Calculated properties

DFT (LDA) predicts that the (001) surface of AlCu (C2/m) (21.6 Å film) (remark: doubtful: it includes the strain energy of another functional's geometry) has a γ_surf of 1.24 J/m2.
DFT-PBEsol predicts that the v(S)^{×} defect (site 1 of 7) in Mg8S7Se (P3m1) (48-atom cell, from the pure elements) has an E_form of 4.18 eV.
HSE06@PBE gives the (100) surface of GaAlP2 (P-4m2) (13.6 Å film) an ionization energy of 5.97 eV.
DFT-PBE predicts that the Ti(Nb) defect in NiNbSi (F-43m) (1 in 8) (remark: doubtful) has a N(E) within ~0.4 eV of E_F of 0.738 states/eV per atom.